Calculated properties

Formula & Space group & System & measured & Method & Remark & Result \\
\hline
CoSi2 & - & (331) surface, fluorite structure, unreconstructed, terrace ending in a whole Si-Co-Si layer, vicinal to (111), lowest-energy edge termination in PBEsol at midway chemical potentials, whose least coordinated atom is Co with 6 neighbours, stoichiometric & - & r2SCAN+rVV10 on rescaled PBEsol geometries & not checked against measurements & work function 5.05 eV \\
WSi2 & - & (3 2 -1) surface, C11b structure, unreconstructed, vicinal to (110), second lowest-energy edge termination in PBEsol at midway chemical potentials, whose least coordinated atom is Si with 5 neighbours, with 1 more Si atom per period than the crystal and its terraces would have & - & r2SCAN+rVV10 on rescaled PBEsol geometries & not checked against measurements & work function 4.81 eV \\
AlNi & Pm-3m, No. 221 & (2 -1 1) free surface, unreconstructed, vicinal to Al-ended (100), third lowest-energy edge termination in PBEsol at midway chemical potentials, whose least coordinated atom is Al with 4 neighbours, with 1 more Al atom per period than the crystal and its terraces would have & - & GGA-PBEsol & not checked against measurements & work function 4.44 eV \\
two layers of pseudomorphic Ni on Co(0001) & - & - & - & RPBE & the added element's arrangement is assumed & work function 4.87 eV \\
HfSi & Pnma, No. 62 & (111) surface, outer planes as cut: Si/Hf/Si/Hf at depths of 0.0/0.7/0.8/1.1 Å, axes: 6.9 × 3.8 × 5.2 Å & - & RPBE//rev-vdW-DF2 & not checked against measurements & work function 4.11 eV \\
Cu & Fm-3m, No. 225 & cleavage fracture on a (111) plane decorated with Ni_Cu substitutional defects, 4.52 Ni atoms/nm² (1 per 4 primitive surface cells), charge-neutral supercell, cleaved between atomic layers 2.06 Å apart, Ni on the relaxed cleavage surface & - & r²SCAN & - & work function (of the face with Ni) 4.88 eV \\
Ru & P63/mmc & (01-16) surface, unreconstructed, vicinal to (0001) & Ru (hexagonal close packed, P63/mmc): work function 4.71 eV & RPBE on rescaled PBEsol geometries & not checked against measurements & work function 4.46 eV \\
Si$_{2}$V & P6$_{2}$22, No. 180 & (20-21) surface, outer planes as cut: VSi2/Si/VSi/VSi2 at depths of 0.0/0.6/0.7/1.3 Å & Si2V (P6222): work function 3.2 eV (298 K) & r2SCAN+rVV10//rev-vdW-DF2 & not checked against measurements & work function 4.25 eV \\